Computed values

indium mononitride [P6$_3$/mmc] by revTPSS (remark: doubtful: it includes the strain energy of another functional's geometry) => E − E(R3m) 235.6 meV/atom